Simulation summary

We ran optB86b-vdW on V_Pb⁰ (site 3 of 3) in ordered PbSe₀.₆Te₀.₄ (#71) (30-atom supercell, elemental reference states) (remark: doubtful: it includes the strain energy of another functional's geometry) and found that its formation enthalpy is 2.15 eV.
When Zn_Cu in Al₁₀Cu₂Pt₃ (#139) (1 of 4 replaced) is calculated with DFT-r2SCAN, the DOS within ~0.4 eV of EF is 0.345 states/eV per atom.
We ran DFT-PBEsol on Si_Sb in Na₂FrSbS₄ (#121) (1 of 4 replaced) and found that its total spin moment ms of the cell is 1 μ_B and its maximum local spin moment is 0.144 μ_B.
When the (11-20) surface of Sr2YS3 (P-3m1) (8.1 Å film) is calculated with SevenNet-0 (machine-learned potential), the surface energy per unit area is 0.63 J/m^2.
We ran DFT-PBEsol on the (001) surface plane of Al₂Zr₃O (#213) (film 3.7 angstroms in thickness) and found that its surface energy per unit area is 2.10 J/m^2.
When As_P⁰ (site 3 of 5) in ordered In₀.₁₂₅Ga₀.₈₇₅P₀.₆₂₅As₀.₃₇₅ (#6) (32-atom supercell, elemental reference states) is calculated with DFT (LDA) (remark: doubtful: it includes the strain energy of another functional's geometry), the formation enthalpy is 0.10 eV.
We ran DFT-PBEsol on TiSc₄O₄Se₄ (#12) and found that its DOS within ~0.4 eV of EF is 0.106 states/eV per atom, its Voigt–Reuss–Hill shear modulus is 42.27 GPa, its E_Hill is 109.2 GPa, its Hill-averaged Poisson ratio is 0.292, its polycrystalline P-wave velocity is 5.458 km/s and its S-wave velocity of the polycrystalline material is 2.958 km/s.
When the (111) surface plane of Ga₂Ti₆C (#225) (film 14.0 angstroms in thickness) is calculated with DFT-PBEsol, the surface energy per unit area is 2.05 J/m^2.